| Crystal | Symmetry | Case | Theory | Remark | Result | measured |
|---|---|---|---|---|---|---|
| Ni3Pt3GeSi2 | I-4m2, #119 | under 8 GPa pressure | PBEsol | - | N(E) within ~0.2 eV of EF 0.313 states/eV per atom | - |
| Pd3Ge | Pmmn, #59 | - | r2SCAN | - | mass per unit volume 10.99 g/cm3; avg. NN distance rNN 2.683 Å; a 4.497 Å; lattice constant b 5.620 Å; cell length c 4.684 Å; average nearest-neighbor distance at the 12-coordinate Pd site 2.762 Å | - |
| Sn3Mo2S6Se4 | P3m1, #156 | - | rev-vdW-DF2 | doubtful: the average over energy may be far from the value at the Fermi level itself, and can even change the other way | N(E) within ~0.4 eV of EF 0.351 states/eV per atom | - |
| Au2AgCu2Ga2 | C2/m | - | PET-OMAD-S (machine-learned potential) | - | formation enthalpy -0.10 eV per atom | - |
| Sn2Ti2S5Se3 | P3m1, #156 | - | PET-OMat-S+D3(BJ) (machine-learned potential) | - | modulus of rigidity (Hill average) 21.61 GPa; Hill Young's modulus EH 55.12 GPa; single-crystal elastic constant C11 122.3 GPa; single-crystal elastic constant C12 37.87 GPa; single-crystal elastic constant C13 16.09 GPa; single-crystal elastic constant C33 41.84 GPa | - |
| SrCaRu2O6 | P4/mmm | - | WC | doubtful: it includes the strain energy of another functional's geometry | formation enthalpy -1.81 eV per atom | - |
| MnCdSSe | Pmm2, #25 | with the lattice vectors of CdZnSSe | PBEsol | - | magnetic moment per atom 1.23 μB per atom | - |
| Si2CP4 | Aea2 | - | LDA | - | N(E) within ~0.4 eV of EF 0.126 states/eV per atom | - |
| Ga3Ag4MgSr2 | P-4m2, #115 | - | PET-OMAD-S (machine-learned potential) | - | average volume per atom 21.7 Å³/atom | - |
| Ta2SrBa2O8 | R-3m, #166 | with the lattice vectors of Ba2SrV2O8 | r2SCAN | - | theoretical energy gap 5.26 eV | - |
| Mn3N | P6322, #182 | - | r2SCAN | - | N(E) within ~0.2 eV of EF 0.365 states/eV per atom; spin polarization near the Fermi level 15.85 %; highest spin magnetic moment among all atomic sites 3.113 μ_B | - |
| Cu4Pt3Co | C2/m, #12 | - | r2SCAN | - | N(E) within ~0.2 eV of EF 0.460 states/eV per atom; spin polarization near the Fermi level -26.37 %; highest spin magnetic moment among all atomic sites 2.075 μ_B | - |
| V2Au3Zn | P4/mmm | - | PBEsol | - | formation enthalpy -0.05 eV per atom | - |
| NbHf2Te6 | C2/m, #12 | - | rev-vdW-DF2 | - | mass per unit volume 7.640 g/cm3; avg. NN distance rNN 2.846 Å; a 17.80 Å; lattice constant b 3.815 Å; cell length c 8.243 Å; β (conventional cell) 109.3 degrees | - |
| Ba3SrPb2O6 | P-3m1 | - | r2SCAN+rVV10 | - | theoretical energy gap 2.75 eV | - |
| AuCeOS | Cmme, #67 | - | PBEsol | - | largest Au–ligand distance in the first coordination shell 2.415 Å | - |
| Pb2KLiCl6 | R3, #146 | - | HSE06 | - | theoretical min. direct gap 4.487 eV; median optical transition energy 7.550 eV | - |
| BaLiBiTe3 | P21/m | - | PBEsol | - | formation enthalpy -0.93 eV per atom | - |
| PbZrN2 | R-3m | on the lattice of CaZrN2 | HISS | - | theoretical min. direct gap 2.088 eV | - |
| UCuC2 | P4/nmm | - | r2SCAN | - | magnetic moment per atom 0.29 μB per atom | - |
| bcc iron | Im-3m, #229 | uud state | MS-B86bl | - | theoretical energy gap 0.00 eV | Fe (Im-3m): band gap = 0 eV (a metal, no gap) |
| LuPdAl | Pnma | -1.5% uniaxial strain along [001] | r2SCAN | - | theoretical energy gap 0.00 eV | - |
| PtCo2 | Fd-3m | spins up-up-down-down | PBEsol+SOC | - | magnetic moment per atom 0.00 μB per atom | - |
| Al2PtCo3Ir2 | Pmmm, #47 | -0.5% equibiaxial strain in (001) | HSE06 | - | magnetic moment per atom 0.88 μB per atom | - |
| Sc2N | P63mc, #186 | - | PET-OMat-S (machine-learned potential) | - | single-crystal elastic constant C44 20.24 GPa; Poisson's ratio (Voigt–Reuss–Hill average) 0.286; isotropic aggregate VP 6.557 km s⁻¹; aggregate shear-wave velocity VS 3.591 km s⁻¹; Debye characteristic temperature from elastic data 471.0 K | - |
| MoLi2Na2O4 | C2/m, #12 | - | PBEsol | - | magnetic moment per atom 0.22 μB per atom | - |
| Ga3Ti5 | Cmmm, #65 | - | LDA | - | N(E) within ~0.2 eV of EF 0.825 states/eV per atom | - |
| VTl2SCl5 | I4mm, #107 | - | LAK | - | hole conductivity effective mass (directional harmonic mean) 1.939 m0 | - |
| cesium tetrafluoroargentate(III) | P4/mmm, #123 | - | PBEsol | - | N(E) within ~0.2 eV of EF 0.210 states/eV per atom | - |
| Bi2CaS4 | I422, #97 | - | HSE06 | - | theoretical energy gap 0.95 eV | - |
| NiPdPtCr | P2/m, #10 | -0.8% equibiaxial strain in (010) | PBEsol | - | average volume per atom 13.2 Å³/atom | - |
| pyrochlore scandium disilicate | - | shear strain of +6.75% between the [001] and [110] directions | SCAN | - | effective mass of electrons 2.24 m0 | - |